transition-state theory on ωB97M-V//r²SCAN+rVV10 run on amorphous SiO2 with 4.1 OH per nm², reaction O-H* + HfCl4 → O-HfCl3* + HCl at a full inhibitor layer of butylphosphonic acid (bound by BuPO3H2 + OH* → PC4H10O3* + H2O; 3.4 per nm²), 1.45 nm² cell, gas at 10 Pa (remark: not checked against measurements; an unconfirmed saddle; one patch of a glass that a learned potential made; the slab has a lower form; with estimated vibrations) finished: base-10 logarithm of the unimolecular rate constant from the adsorbed state in s⁻¹ at 250 °C = -10.8